DFT results

| Compound | Space group | Case | Method | Remark | Result |
|---|---|---|---|---|---|
| Sn₆SiO₈ | I-4m2 | Li-for-Sn substitution (Li_Sn), sublattice concentration 1/12 | HSE | - | theoretical ε(lowest unoccupied) − ε(highest occupied) 0.000 eV |
| In2Sb4Se4Te5 | - | Ge substituting for Sb (site 2 of 4) in a sheet, 1 in 8 | BEEF-vdW | - | theoretical ε(lowest unoccupied) − ε(highest occupied) 0.000 eV |
| In₄NAs₃ | P2₁ | Sn-for-In substitution (Sn_In) (site 2 of 4), sublattice concentration 1/16 | GGA-PBEsol | doubtful: the moment doesn't fit the electron count, so bands are partly filled on this k-mesh | theoretical ε(lowest unoccupied) − ε(highest occupied) 0.000 eV |
| Ga₈TeSe₅S₂ | P1 | Cd-for-Ga substitution (Cd_Ga) (site 6 of 8), sublattice concentration 1/16 | rVV10 | doubtful: the moment doesn't fit the electron count, so bands are partly filled on this k-mesh | theoretical ε(lowest unoccupied) − ε(highest occupied) 0.000 eV |
| Ga₃Al₂BAs₆ | P3m1 | neutral As vacancy (V_As) (site 2 of 6), 48-site supercell | vdW-DF2 | doubtful: the moment doesn't fit the electron count, so bands are partly filled on this k-mesh | theoretical ε(lowest unoccupied) − ε(highest occupied) 0.000 eV |
| Ga₈P₅Sb₃ | R3 | neutral Sb-on-Ga antisite defect (Sb_Ga) (next to 4 P), 32-site supercell | optB86b-vdW | - | theoretical ε(lowest unoccupied) − ε(highest occupied) 0.000 eV |
| Ge₅Si₅C₂ | P3m1 | neutral Si vacancy (V_Si) (next to 4 Si), 36-site supercell | HSE | - | theoretical ε(lowest unoccupied) − ε(highest occupied) 0.000 eV |
| Si₆CGe₅ | P1 | neutral Ge vacancy (V_Ge) (site 3 of 3), 36-site supercell | GFN1-xTB (tight binding) | - | theoretical ε(lowest unoccupied) − ε(highest occupied) 0.021 eV |
| In₅GaAs₆ | P3m1 | - | GGA-PBEsol | - | theoretical ε(lowest unoccupied) − ε(highest occupied) 0.000 eV |
| CuF₃ | - | 2D form | HSE | doubtful: two programs disagree under PBEsol | theoretical ε(lowest unoccupied) − ε(highest occupied) 3.782 eV |
| Ge₇SbSi₁₆ | P-3m1 | large pair separation | DFT-LDA | - | theoretical ε(lowest unoccupied) − ε(highest occupied) 0.000 eV |
| In₃PSb₂ | P3m1 | - | HSE12s | - | theoretical ε(lowest unoccupied) − ε(highest occupied) 0.000 eV |
| Ga₆PAs₅ | Pmm2 | Pb-for-Ga substitution (Pb_Ga) (site 3 of 4), sublattice concentration 1/12 | GGA-PBEsol | - | theoretical ε(lowest unoccupied) − ε(highest occupied) 0.000 eV |
| cubic CaF₂ | - | Ni-for-Ca substitution (Ni_Ca), sublattice concentration 1/8 | B3LYP | - | theoretical ε(lowest unoccupied) − ε(highest occupied) 3.927 eV; net μ_spin per cell 2 Bohr magnetons; largest local magnetic moment (spin contribution) 1.836 Bohr magnetons |
| Sn₄SeTe₃ | Cmmm | - | SG4 | - | theoretical ε(lowest unoccupied) − ε(highest occupied) 0.000 eV |
| Bi₂Sb₂STe₅ | P-1 | Sn-for-Sb substitution (Sn_Sb), sublattice concentration 1/6 | HSE06+D3(BJ) | - | theoretical ε(lowest unoccupied) − ε(highest occupied) 0.000 eV |